First-principles data

hexagonal LiMnF₃ in No. 182 / PBE+U (remark: not the ground state; doubtful: it includes the strain energy of another functional's geometry) / energy relative to the Pccn phase: 4.05 meV per atom